Calculated properties

amorphous SiO2 with 4.1 OH/nm², reaction O-H* + Zr(NMe2)4 → O-Zr(NMe2)3* + HNMe2 (Zr(NMe2)4 = tetrakis(dimethylamido)zirconium) at a full inhibitor layer of (dimethylamino)trimethylsilane (bound by SiMe3(NMe2) + H* → SiC3H9* + C2H7N; 2.8 per nm²), less one molecule per cell,, surface cell area 1.45 nm², p = 10 Pa by transition-state theory on ωB97M-V//r2SCAN+rVV10 (remark: not checked against measurements; from a constrained structure, not a true saddle; one patch of a glass that a learned potential made; the slab has a lower form; with estimated vibrations) => Arrhenius activation energy of the surface reaction starting from the adsorbed state at 250 °C 0.18 eV, lg(k/s⁻¹) for the reaction starting from the adsorbed state, 250 °C 8.1, lg(k_rev/s⁻¹), T = 250 °C -0.2, log10 of the fraction of impinging molecules that react at 250 °C -3.8
amorphous Si3N4 with 4.3 NH2 and 4.3 NH per nm², reaction N-H* + Ti(NMe2)4 → N-Ti(NMe2)3* + HNMe2 (Ti(NMe2)4 = tetrakis(dimethylamido)titanium) at a full inhibitor layer of acetylacetone (enol) (bound by Hacac + NH2* → C5H7O2* + NH3; 3.4 per nm²), less one molecule per cell,, 1.16 nm² cell, gas at 10 Pa by transition-state theory on optB88-vdW//r2SCAN+rVV10 (remark: not checked against measurements; a higher saddle may lie on the way; from a constrained structure, not a true saddle; its edge-sharing tetrahedra may be unusually reactive; one patch of a glass that a learned potential made; the slab has a lower form; with estimated vibrations) => Arrhenius activation energy of the surface reaction starting from the adsorbed state at 250 °C 2.64 eV, lg(k/s⁻¹) for the reaction starting from the adsorbed state, 250 °C -12.4, lg(k_rev/s⁻¹), T = 250 °C 10.0, log10 of the fraction of impinging molecules that react at 250 °C -26.0
pristine Ru(0001), reaction Hf(MeCp)2Me(OMe) → C14H19HfO* + H* (by C-H scission; Hf(MeCp)2Me(OMe) = methoxo(methyl)bis(methylcyclopentadienyl)hafnium) at a full inhibitor layer of bis(dimethylamino)dimethylsilane (bound by SiMe2(NMe2)2 → SiC6H17N2* + ½ H2; 1.9 per nm²), less one molecule per cell,, surface cell area 1.57 nm², p = 10 Pa by transition-state theory on r2SCAN+rVV10 (remark: not checked against measurements; with estimated vibrations) => Arrhenius activation energy of the surface reaction starting from the adsorbed state at 250 °C 0.52 eV, log10 of the frequency factor for reaction of the adsorbed molecule in s⁻¹ at 250 °C 13.1, lg(k/s⁻¹) for the reaction starting from the adsorbed state, 250 °C 8.1, lg(k_rev/s⁻¹), T = 250 °C 5.4, log10 of the fraction of impinging molecules that react at 250 °C 0.0
amorphous HfO2 with 6.7 OH/nm², reaction O-H* + GaMe3 → O-GaMe2* + CH4 (GaMe3 = trimethylgallium), surface cell area 1.19 nm², p = 10 Pa by transition-state theory on optB88-vdW//r2SCAN+rVV10 (remark: r2SCAN+rVV10 missed its lab check on sticking probabilities; one patch of a glass that a learned potential made) => Arrhenius activation energy of the surface reaction starting from the adsorbed state at 250 °C 0.43 eV, lg(k/s⁻¹) for the reaction starting from the adsorbed state, 250 °C 8.0, lg(k_rev/s⁻¹), T = 250 °C -5.4, log10 of the fraction of impinging molecules that react at 250 °C -1.0
pristine W(110), reaction Mo(CO)6 → Mo(CO)6* (between the inhibitors) at a full inhibitor layer of ethanol (bound by EtOH → C2H5O* + ½ H2; 6.7 per nm²), surface cell area 1.48 nm², p = 10 Pa by transition-state theory on r2SCAN+rVV10 (remark: not checked against measurements; from a constrained structure, not a true saddle; the inhibitors move aside, over an unknown barrier; the top may be a constrained point on the way into the layer; with estimated vibrations) => Arrhenius activation energy of the surface reaction starting from the adsorbed state at 250 °C 2.46 eV, log10 of the frequency factor for reaction of the adsorbed molecule in s⁻¹ at 250 °C 10.4, lg(k/s⁻¹) for the reaction starting from the adsorbed state, 250 °C -13.3, lg(k_rev/s⁻¹), T = 250 °C -25.4, log10 of the fraction of impinging molecules that react at 250 °C -26.7
amorphous Al2O3 with 7.2 OH/nm², reaction [C6H6N]* + Ru(tmm)(CO)3 → [C6H6N]Ru(tmm)(CO)2* + CO (Ru(tmm)(CO)3 = tricarbonyl(trimethylenemethane)ruthenium) at a full inhibitor layer of aniline (bound by aniline + OH* → C6H6N* + H2O; 4.5 per nm²), less one molecule per cell,, surface cell area 1.11 nm², p = 10 Pa by transition-state theory on optB88-vdW//r2SCAN+rVV10 (remark: not checked against measurements; an unconfirmed saddle; one patch of a glass that a learned potential made; the slab has a lower form; with estimated vibrations) => Arrhenius activation energy of the surface reaction starting from the adsorbed state at 250 °C 1.56 eV, lg(k/s⁻¹) for the reaction starting from the adsorbed state, 250 °C -3.1, lg(k_rev/s⁻¹), T = 250 °C 10.3, log10 of the fraction of impinging molecules that react at 250 °C -15.2